Simulation summary

amorphous In-Ga-Zn oxide (In:Ga:Zn = 2:3:1), O atom (bonded to 1 In, 1 Ga and 1 Zn; 3.62 Å from the defect) at an O vacancy holding two H (charge +2; as one H on metal and a hydroxyl; the missing O was bonded to 2 In and 1 Ga; nearest metals Ga at 1.8 Å, In at 2.1 Å, In at 2.5 Å, Ga at 2.9 Å and Zn at 3.1 Å) | HSE06 on r²SCAN geometries (remark: such values missed their lab check; a learned potential made the glass; the sign means little, as η is near 1) | quadrupole coupling C_Q of ¹⁷O -5.70 MHz